DFT results

crystal, space group, functional, nearest neighbours (Ir–Cl) [Å], nearest neighbours (Sb–Cl) [Å], nearest neighbours (Rb–Cl) [Å]
Rb4IrSbCl12, P4/mmm, r2SCAN+rVV10, 2.35, 2.42, 3.36